MeSO3H adsorbed on α-cristobalite SiO2(101) with 4.9 single silanols per nm², 0.61 intact molecules per nm² by RPBE-D3//r2SCAN+rVV10 (remark: the same calculation in r2SCAN+rVV10 missed its lab check) -> adsorption energy (negative if bound) -0.83 eV
InMe3 adsorbed on bare monoclinic HfO2(001), 0.95 intact molecules per nm² by ωB97M-V//r2SCAN+rVV10 (remark: not checked against measurements; the surface is metastable, as it has a lower form) -> adsorption energy (negative if bound) -1.69 eV